Simulation summary

| crystal | space group | theory | result |
|---|---|---|---|
| Ir2La3Pt2Si4 | Immm | DFT (r2SCAN) | La 5d PDOS at E_F (states/eV/La atom) 0.86; La 4f PDOS at E_F (states/eV/La atom) 0.095; Ir 5d PDOS at E_F (states/eV/Ir atom) 0.26; Pt 5d PDOS at E_F (states/eV/Pt atom) 0.28; Si 3p PDOS at E_F (states/eV/Si atom) 0.47 |
| AgBa2In3Pt4 | P-4m2 | DFT (r2SCAN) | Ba 5d PDOS at E_F (states/eV/Ba atom) 0.43; Pt 5d PDOS at E_F (states/eV/Pt atom) 0.25; Ag 4d PDOS at E_F (states/eV/Ag atom) 0.050; In 5s PDOS at E_F (states/eV/In atom) 0.096; In 5p PDOS at E_F (states/eV/In atom) 0.58 |